Simulation summary

Formula; Symmetry; Case; Theory; Result
diphosphorus trisulfide (P2S3); I2_13; non-spin-polarized; r2SCAN; "density 1.37 g/cm³; cohesive energy 3.23 eV/atom"
LiCrVCl6; Pnn2; -; PBE; "largest atomic moment 2.96 μB; magnetisation 0.37 T; lead of parallel spins over the best other order 18 meV per magnetic atom"